First-principles data

Ta₂Zr₃ (Fmmm, No. 69), fixed Ta₂Nb₃ cell by r2SCAN → ⟨dNN⟩ 2.789 Å, average distance from the Zr site to its 8 nearest neighbors 2.895 Å
BaAgGe (P-6m2, No. 187) by LDA (VWN) → DOS near EF (about ±0.2 eV) 0.934 states/eV per atom, mean carrier speed at the Fermi energy 3.208 10⁵ m/s